Simulation summary

ordered GaP$_{0.4}$As$_{0.6}$ (Imm2), (100) facet, 3.9 Å film; DFT (r2SCAN); γ$_{surf}$: 0.62 J/m2
MgAu$_2$PbSn$_2$ (R3m), (11$\bar{2}$0) facet, 6.9 Å film; DFT-PBEsol; γ$_{surf}$: 0.71 J/m2
D023 titanium trialuminide, (100) facet, 9.7 Å film; DFT (r2SCAN); γ$_{surf}$: 1.84 J/m2
beta-brass (CuZn), (110) facet, 8.2 Å film; DFT-PBEsol; γ$_{surf}$: 1.40 J/m2
wurtzite AlP (P63mc), (11-20) surface, 11.7 Å film; DFT-PBE; γ$_{surf}$: 0.82 J/m2
IrO2 (P42/mnm), (100) surface, 11.2 Å film; MACE-MPA-0 (machine-learned potential); γ$_{surf}$: 1.75 J/m2
zircon lutetium orthovanadate, (110) facet, 7.4 Å film; DFT-PBEsol; γ$_{surf}$: 0.88 J/m2
alpha-HAlO$_2$, (010) facet, 4.3 Å film; DFT-PBEsol; γ$_{surf}$: 1.79 J/m2; vs experimental value: HAlO2 (boehmite, Cmcm): mean surface energy = 0.5 J/m²